According to r2SCAN meta-GGA, SrPdIO6 in C2 has a mean Sr Bader volume of 17.8 Å^3, a mean Pd Bader volume of 13.1 Å^3, a mean I Bader volume of 8.6 Å^3 and a mean O Bader volume of 14.9 Å^3. According to r2SCAN meta-GGA, Li4RhPdTl2 in P-4m2 has a bare plasma frequency ωpl of 5.54 eV, an rms Fermi velocity ⟨v_F²⟩^(1/2) of 6.93 ×10⁵ m/s, a ρ0λ product of 11.8 ×10⁻¹⁶ Ω m², a ħω_p,min of 5.12 eV, a highest plasma frequency ωp in any direction of 5.73 eV and a best-axis ρλ of 11.0 ×10⁻¹⁶ Ω m². According to r2SCAN+rVV10, ZnN2H4Te in P21 has a calculated minimum direct band gap with spin-orbit coupling of 2.75 eV. At the r2SCAN+rVV10 level, C10H14CdN4O4 in P-1 shows a me* (4° from [100]) of 2.3 mₑ, an effective electron mass along a direction 17° from [010] of 5.7 mₑ and an electron m* at 7° relative to the a–b plane normal of 20 mₑ. At the HSE06 hybrid DFT level, KAuUTe3 in Cmcm shows a calculated direct gap Eg^dir of 1.46 eV. According to r2SCAN meta-GGA, NaTl3In2Cl6 in C2/m has an electronic band gap at the r2SCAN level without SOC of 1.95 eV. At the r2SCAN+rVV10 shifted to the HSE06 gap level, BaH2Cl4 in Fddd shows a n (E ∥ a, λ = 589 nm) of 1.76, an index of refraction for b-polarized light (589 nm) of 1.75 and a real part of the refractive index for E ∥ c at 589 nm of 1.61. According to r2SCAN meta-GGA, FeZn15 in P-6m2 has an average Fe Bader charge of 0.11 e and an average Zn Bader charge of -0.01 e. According to r2SCAN shifted to the HSE06 gap, Y3O2F5 in Pnma has a n (E ∥ a, λ = 589 nm) of 1.72, an index of refraction for b-polarized light (589 nm) of 1.69 and a real part of the refractive index for E ∥ c at 589 nm of 1.69. According to r2SCAN+rVV10 shifted to the HSE06 gap, Hg2TeBr3 in P2_1/c has a static index of refraction (electronic only) of 2.45, an electronic dielectric constant of 6.02, a refractive index at a wavelength of 589 nm of 2.68, an optical birefringence (λ → ∞) of 0.241, a birefringence Δn at 589 nm of 0.316 and a direct absorption onset at α = 1 μm⁻¹ of 2.84 eV. At the r2SCAN meta-GGA level, La2NiPdGe4 in Amm2 shows a number of 4d electrons per palladium atom in filled states of 9.2, a Pd 4d-band center vs. EF (occupied states) of -3.90 eV, a number of 4s electrons per germanium atom in filled states of 1.4, a Ge 4s-band center vs. EF (occupied states) of -8.74 eV, a number of 4p electrons per germanium atom in filled states of 2.8 and a Ge 4p-band center vs. EF (occupied states) of -3.01 eV. At the r2SCAN meta-GGA level, NaBS2O8 in P2/c shows an electric field gradient Vzz at Na of -0.78 ×10²¹ V/m², a quadrupole asymmetry parameter for sodium of 0.09, an abs(CQ) for Na of 1.95 MHz, a maximum sodium nuclear quadrupole resonance (NQR) frequency of 0.977 MHz, an electric field gradient Vzz at B of 0.28 ×10²¹ V/m² and a quadrupole asymmetry parameter for boron of 0.24. At the r2SCAN meta-GGA level, Na3AmF6 in P2_1/c shows a magnetization of 0.48 T. According to r2SCAN meta-GGA, Mg2Sc3TiS8 in R-3m has a Ti local moment of 0.78 Bohr magnetons. At the r2SCAN+U level, V3O4F2 in P-1 shows a normalized volume derivative of the magnetic moment, (V/M)(dM/dV) of 0.16 and a bulk modulus of elasticity of 180 GPa. At the r2SCAN+rVV10 level, Ba6AsS4 in Cmcm shows a nearest-neighbour bond length d(Ba–S) of 3.13 Å and a nearest-neighbour bond length d(Ba–As) of 3.31 Å. At the r2SCAN meta-GGA level, Cu2O(SeO4) in C2/c shows a valence-band hole effective mass at an angle of 10° to a of 2.9 mₑ, a m*h,b of 3.0 mₑ and an effective mass of holes at 10° to the ab-plane normal of 4.7 mₑ. According to r2SCAN+rVV10, CaLa2P in R-3m has a ΔEf of -0.9 eV/atom. At the r2SCAN+rVV10 level, C22H44N2O4 in P-1 shows a modulus of elasticity in shear of 6.3 GPa, a modulus of elasticity of 16.5 GPa, a Poisson's ratio of 0.31, a density of 1.22 g/cm^3, a bulk modulus of elasticity of 12.2 GPa and an elastic anisotropy index Aᵁ of 17. According to GW (G0W0 from HSE06), ZnIn2SnAs4 in I-42m has a calculated energy gap of 0.7 eV. At the r2SCAN meta-GGA level, CsKCeBr6 in P-31c shows an electronic band gap at the r2SCAN level without SOC of 1.50 eV. According to r2SCAN meta-GGA, Fe3Pt5 in Cmmm has a V/N of 14 A^3/atom. At the r2SCAN+U level, Sr3LaV4O12 in I4/m shows a nearest-neighbour bond length d(V–O) of 1.87 Å, a nearest-neighbour bond length d(La–O) of 2.57 Å and a nearest-neighbour bond length d(Sr–O) of 2.70 Å. According to r2SCAN meta-GGA, HfRh2 in Cmmm has a real dielectric function ε1(633 nm) of 4.6 and an optical dielectric constant (imaginary part, 633 nm) of 23.